Simulation summary

monoclinic CaLi2ZrS4 [Pc, No. 7] | DFT-HSE06 | calculated band gap: 2.63 eV